crystal; case; theory; remark; result
free-standing (111) slab of polar orthorhombic (Pca21) HfO2 with 3 cation layers; P ∥ c, 4 H2O(ads) per face and 1 H⁺ transferred (+ face → − face) per 45 Å² cell; r2SCAN+rVV10; "the same calculation in HSE06 missed its lab check; some molecules are loosely bound and turn easily; sensitive to the arrangement of H; the k-mesh can miss a band edge"; "ionisation potential from the bulk valence band maximum at the positively polarised face 6.19 eV; bulk-referenced ionization potential of the negatively polarized surface 5.32 eV"
a free-standing (111) film of 5 cation layers cut from monoclinic (P21/c) ZrO2; with 2 H2O taken up on each face per 49 Å² cell; r2SCAN+rVV10; "the same calculation in HSE06 missed its lab check; sensitive to the arrangement of H; the k-mesh can miss a band edge"; average bulk-referenced IP of the two surfaces 6.86 eV
a free-standing (001) film of 6 cation layers cut from monoclinic (P21/c) Hf0.5Zr0.5O2; Hf and Zr in alternate planes, with 1 × (O replaced by 2 Cl) on each face per 27 Å² cell; one-shot HSE06 on r2SCAN+rVV10 orbitals and geometries; "this method missed its lab check; the k-mesh can miss a band edge"; "ionization energy from the bulk VBM at the surface with the higher vacuum level 9.33 eV; ionisation energy I from bulk Ev at the face with lower E_vac 8.92 eV"